Calculated properties

HSE06 hybrid DFT run on alpha-aluminum(III) oxide (space group #167), F incorporated on the O sublattice neighboring an Al vacancy, net charge 0, spin quantum number 1, approx. C1 local symmetry finished: N↑ − N↓ summed over all Al atoms = -0.03 electrons, N↑ − N↓ summed over all F atoms = 0.00 electrons, N↑ − N↓ summed over all O atoms = 2.02 electrons
PBEsol on HSE06 geometries run on wurtzite aluminium nitride (space group #186), Al self-interstitial, net charge 0, electron spin 1/2, roughly Cs local symmetry finished: N↑ − N↓ summed over all Al atoms = 0.65 electrons, N↑ − N↓ summed over all N atoms = 0.35 electrons